Computed values

formula; system; method; remark; result
4H-silicon carbide; vanadium substituting for silicon complexed with chlorine substituting for carbon, 4H polytype, charge +3, spin 1/2, on the quasi-cubic site of C and the quasi-cubic site of Si, about Cs symmetry, nucleus: V with 4 C at 1.88 to 2.22 Å, 1 Cl at 2.47 Å and 3 Si at 2.57 to 2.62 Å, part of the defect and with the most spin; DD-PBE0 on HSE06 geometries; not checked against measurements; ⁵¹V nuclear quadrupole coupling constant (NQCC) -8.58 MHz
4-atom antimony cluster supported on hydroxylated α-Al₂O₃(0001) bearing 15.3 bridging OH per square nanometre; unreacted adsorbed state; HSE06+D3(BJ)//r2SCAN+rVV10; "the same calculation in r2SCAN+rVV10 missed its lab check; the flat form isn't level"; energy of the heaped or upright form relative to the flat-lying form -1.63 eV
hydroxylated monoclinic HfO2(001), with 7.6 bridging OH per nm²; "band of the bend of OH bonded to two Hf (the 3rd highest in wavenumber of 3 such; 4 modes per cell), 1.1 nm² cell"; r2SCAN+rVV10; "such values missed their lab check in r2SCAN+rVV10; less sure, as it couples to atoms that were held"; "min. harmonic freq. in the band 623 cm-1; max. harmonic freq. in the band 644 cm-1"
MgO (magnesium oxide); nitrogen-boron pair (N_O–B_Mg), in the q = 0 charge state; DFT-r2SCAN; -; "Bader charge of one Mg atom 3.0 Å from the defect center 1.66 e; mean Bader charge per atom for 2 O atoms lying 3.1 Å from the defect center -1.67 e; Bader charge of one O atom 3.5 Å from the defect center -1.64 e; mean Bader charge per atom for 2 Mg atoms lying 4.2 Å from the defect center 1.67 e; Bader charge of one Mg atom 4.7 Å from the defect center 1.66 e"
polar Pca2₁ ZrO₂ with cation-site La and anion-site H fractions of 3.12% and 1.56% respectively; zero stress, one Zr₃₁LaO₆₃H special quasirandom structure (SQS); r2SCAN+rVV10; -; "average AIM (Bader) charge of La 2.12 e; average AIM (Bader) charge of Zr 2.69 e; average AIM (Bader) charge of O -1.34 e; average AIM (Bader) charge of H -0.62 e"
α-cristobalite SiO2(101) with 4.9 single silanols per nm²; "band of the Si-O stretch of OH bonded to Si (mixed with the motion of the slab's own bonds; the lower in wavenumber of 2 such; 2 modes per cell) at the reacting site before the step O-HfCl3* + O → O-HfOCl2* + Cl (earlier: HfCl4 binds at O-H and loses Cl as HCl), 1.6 nm² cell"; r2SCAN+rVV10; such values missed their lab check in r2SCAN+rVV10; "mean harmonic wavenumber weighted by IR intensity 917 cm-1; ν̃_harm with H replaced by ²H 918 cm-1"
gas-phase abstraction Rh(acac)(cod) + CH3 → Rh(CH3C(O)CHC(CH2)O)(cod) + CH4; acac: acetylacetonate, cod: 1,5-cyclooctadiene; transition-state theory with Eckart tunneling on PBE0-D3(BJ)//ωB97X-D3(BJ); not checked against measurements; "log10 of the high-pressure-limit rate constant (cm³ molecule⁻¹ s⁻¹) at 100 °C -16.0; log10 of the high-pressure-limit rate constant (cm³ molecule⁻¹ s⁻¹) at 200 °C -15.4; log10 of the high-pressure-limit rate constant (cm³ molecule⁻¹ s⁻¹) at 300 °C -15.0; log10 of the high-pressure-limit rate constant (cm³ molecule⁻¹ s⁻¹) at 400 °C -14.7"
GaN (gallium nitride); osmium substituting for gallium (Os_Ga), charge 0, spin 1/2, about Cs symmetry, nucleus: Ga with 4 N at 1.92 to 1.95 Å, 3.36 Å from the atom with the most spin, mean of 2 alike; r2SCAN on HSE06 geometries; -; "C_Q(⁶⁹Ga) -3.78 MHz; integrated spin magnetization in the atom's Voronoi volume 0.018 electrons"
Ir(111), with a quarter layer of O in fcc hollows (2×2); "F atom (bonded to Ta, and to Ir of the surface; one of 2 alike) of intact adsorbed TaF5, coverage 0.98 per nm²"; r2SCAN ΔSCF on r2SCAN+rVV10 geometries; "its lab check passed, but had no case like this; a bond of the surface opens"; E_B(F 1s) (E_F = 0, calibrated to one experimental line) 683.61 eV
bare InAs(110); band of the In-Cl stretch of Cl bonded to In (one mode per cell) at the reacting site after the step MoO2Cl2 → MoO2Cl* + Cl*, 1.6 nm² cell; r2SCAN+rVV10; the product may have lower forms; wave number (harmonic) 320 cm-1
clean InP(110); "N atom (bonded to 2 C and Hf; one of 2 alike) of intact adsorbed Hf(NMe2)4, adsorbed at a surface density of 0.68 × 10¹⁴ per cm²"; HSE06 ΔSCF on r2SCAN+rVV10 geometries; its lab check passed, but had no case like this; N 1s binding energy (referenced to the vacuum level of the adsorbate-free surface, calibrated to one measured line) 402.88 eV
O interstitial in amorphous In-Ga-Zn-O (In:Ga:Zn = 3:1:1); site whose q = 0 relaxed structure is a peroxide, cation distances 2.23 Å (In) and 2.26 Å (In) for one O, 2.08 Å (In) and 2.14 Å (Ga) for the other; HSE06 (relaxed in HSE06); "a learned potential made the glass; not checked against measurements, and a related check on crystals missed; one site in one model; includes a lasting rearrangement of the glass"; "charge-state transition level (0/−1) under the CBM -0.07 eV; charge-state transition level (−1/−2) under the CBM 1.07 eV; charge-state transition level (0/−2) referenced to the VBM 1.98 eV; charge-state transition level (−1/−2) referenced to the VBM 1.42 eV"